Calculated properties

[DFT (LDA)] Ga1 Se1, Ga-site Zn (ZnGa) in a sheet, 1 in every 18 substituted (remark: doubtful): work function = 5.5 eV
[DFT (r2SCAN)] Mo4AlS8 in I-4m2: density of states within about 0.4 eV of the Fermi level = 0.438 states/eV per atom, spin polarisation near the Fermi level = -29.34 %, largest spin moment on one atom = 0.225 μB